Q: What does HSE give for InPrBa2Se5 (Cmc21) (remark: without spin-orbit coupling)?
A: The assured electron complexity factor (HSE06) is 1, the assured conduction-band density of states effective mass at the HSE06 level is 0.26 m₀ and the minimum direct CB1–CB2 splitting near the CBM (HSE06, up to 5 eV) is 0.50 eV.